DFT results

## gamma-Nb4N3 [I4/mmm], +1% biaxial strain in the (001) plane
SevenNet-0 (machine-learned potential) results
atomic volume: 12.4 Å^3/atom

## fcc platinum
DFT (LDA) results
density of states within about 0.2 eV of the Fermi energy: 1.786 states/eV per atom
⟨v_F⟩: 4.392 10⁵ m/s